Simulation summary

formula & case & method & remark & conduction band minimum below the vacuum level [eV] \\
\hline
WSe2 & sheet & DFT (PBE) & - & 3.56 \\
CrCoCl$_6$ & two-dimensional structure, uniaxial Δa/a$_0$ = +2%, with a the shortest lattice vector & DFT-LDA & - & 5.48 \\
ordered W$_{0.5}$Mo$_{0.5}$Se$_2$ & two-dimensional structure & BLYP & - & 3.38 \\
InBiSeTe$_2$ & two-dimensional structure & PBE0@PBE & - & 4.55 \\
GaP (gallium phosphide) & two-dimensional structure & r2SCAN meta-GGA & - & 3.75 \\
CrPS4 & sheet & HSE06 hybrid DFT & - & 4.43 \\
Bi3SbSe2Te4 & sheet & PBE+rVV10L & doubtful & 4.77 \\
ordered W$_{0.5}$Mo$_{0.5}$O$_2$ & two-dimensional structure & DFT (PBE) & - & 5.42 \\
AlN (aluminum nitride) & two-dimensional structure & DFT (PBE) & - & 2.25 \\
MoSSe & two-dimensional structure, biaxial strain ε$_∥$ = +6% & r2SCAN meta-GGA & doubtful & 4.88 \\
H$_3$OF & two-dimensional structure & DFT (PBE) & - & 1.77 \\
Sn$_3$S$_2$Se$_4$ & two-dimensional structure & DFT (PBEsol) & doubtful & 5.14 \\
ZrS2 & sheet, on the lattice of ZrSe2 & HSE06@PBE & - & 5.42 \\
Sn$_3$GeSSe$_7$ & two-dimensional structure, biaxial strain ε$_∥$ = +1% & DFT (PBE) & doubtful & 5.53 \\
GaSbSTe$_2$ & two-dimensional structure & DFT (PBEsol) & doubtful & 5.43 \\
ordered In$_{0.5}$Ga$_{0.5}$S & two-dimensional structure & PBE0@PBE & doubtful & 3.92 \\
Sc$_2$SeTe$_2$ & two-dimensional structure, uniaxially strained in-plane by -1.2%, normal to a shortest lattice vector & HSE06 hybrid DFT & doubtful & 4.42 \\
MgAl$_2$H$_8$ (magnesium alanate) & two-dimensional structure & LAK & - & 2.85 \\
HfSSe & two-dimensional structure, biaxial strain ε$_∥$ = +0.5% & DFT-LDA & doubtful & 5.23 \\
SnGeS2 & sheet & HSE06@PBE & - & 3.62 \\
Mo4Se7S & sheet, -1% biaxial strain in its plane & HSE06@PBE & doubtful & 3.31 \\
PbSO4 & sheet & HSE06@PBE & - & 2.86 \\
VS$_2$ (vanadium disulfide) & two-dimensional structure & DFT (PBE) & - & 5.86 \\
ordered GaSe$_{0.5}$S$_{0.5}$ & two-dimensional structure & PW91 & doubtful & 3.98 \\